Computed values

Al3 In4 Sb7 (Imm2), lead atom occupying an indium lattice site (site 2 of 2), 1 in 8
functional: PET-OMAD-S (machine-learned potential)
substitution energy E_sub: 0.75 eV

ordered In0.75Ga0.25Se (R3m), tellurium atom occupying a selenium lattice site (site 3 of 4), 1 in 16
functional: rVV10
substitution energy E_sub: 0.32 eV

ordered In0.625Al0.375As0.5Sb0.5 (R3m), tellurium atom occupying an antimony lattice site (site 4 of 4), 1 in 12
functional: r2SCAN meta-GGA
remark: doubtful
substitution energy E_sub: 0.38 eV

orthorhombic SrCuO2, lanthanum atom occupying a strontium lattice site, 1 in 8
functional: WC
remark: doubtful: it includes the strain energy of another functional's geometry
substitution energy E_sub: -1.48 eV

Al1 B2 (P6/mmm), titanium atom occupying an aluminum lattice site, 1 in 24
functional: DFT-LDA
remark: doubtful: it includes the strain energy of another functional's geometry
substitution energy E_sub: -2.60 eV

Co5 Fe1 Ga6 (C2/m), silicon atom occupying a gallium lattice site (next to 6 Co and 2 Fe), 1 in 12
functional: PET-MAD-S 1.6 (machine-learned potential)
substitution energy E_sub: -0.58 eV

stannite-type Cu2HgSnTe4, rhodium atom occupying a tin lattice site, 1 in 4
functional: DFT (PBEsol)
substitution energy E_sub: 0.82 eV

Ag2 F2 Se1 Sr2 Te1 (P4mm), potassium atom occupying a strontium lattice site (site 1 of 2), 1 in 8
functional: PET-OMAD-S (machine-learned potential)
substitution energy E_sub: 2.14 eV

Al2 Ga1 P3 (P3m1), boron atom occupying a gallium lattice site (site 2 of 2), 1 in 8
functional: HSE06 hybrid DFT
remark: doubtful: it includes the strain energy of another functional's geometry
substitution energy E_sub: 1.62 eV

Ag3 Al4 Ba2 Ga1 (C222), lanthanum atom occupying a barium lattice site, 1 in 6
functional: r2SCAN meta-GGA
substitution energy E_sub: -0.80 eV

Al1 Ge4 Pt3 Y2 (P-4m2), indium atom occupying a germanium lattice site (site 3 of 3), 1 in 16
functional: r2SCAN+SOC
remark: doubtful: it includes the strain energy of another functional's geometry
substitution energy E_sub: 0.83 eV

ordered Ta0.5Nb0.5WSe4 (P3m1), vanadium atom occupying a tungsten lattice site (site 2 of 2), 1 in 8
functional: rVV10
substitution energy E_sub: -0.39 eV

V2CoPd (P4/mmm), Cd substituting for Pd, 1 in 8
functional: r2SCAN+SOC
remark: doubtful: it includes the strain energy of another functional's geometry
substitution energy E_sub: 1.17 eV

In1 Pt4 (C2/c), zinc atom occupying an indium lattice site, 1 in 6
functional: HSE06 hybrid DFT
substitution energy E_sub: 0.44 eV

K1 Nb1 O3 (P4mm), calcium atom occupying a potassium lattice site, 1 in 8
functional: DFT (PBEsol)
remark: doubtful
substitution energy E_sub: -2.12 eV

Cd1 Sb2 (I4_122), lead atom occupying an antimony lattice site, 1 in 16
functional: GAM
remark: doubtful: it includes the strain energy of another functional's geometry
substitution energy E_sub: 1.07 eV